DFT (r2SCAN) gives B at the C position next to Mg at the Si position in 4H-SiC (4H polytype, -1 charge state, at the C site with 4 Si neighbors at 1.89 Å and the Si site with 4 C neighbors at 1.89–1.90 Å) (remark: such values missed their lab check) a C 1s BE(defective) − BE(pristine), initial state only, 2-atom mean for the lower-valued of 2 kinds of site at 2.6 Å from the defect centre of -1.39 eV, a C 1s BE shift vs. defect-free bulk in the initial-state approximation (single atom 2.6 Å from the defect centre, higher-valued of 2 environments at this distance) of -1.31 eV, a C 1s BE(defective) − BE(pristine), initial state only, 2-atom mean for the lower-valued of 2 kinds of site at 3.8 Å from the defect centre of -0.08 eV and a C 1s BE shift vs. defect-free bulk in the initial-state approximation (single atom 3.8 Å from the defect centre, higher-valued of 2 environments at this distance) of 0.00 eV.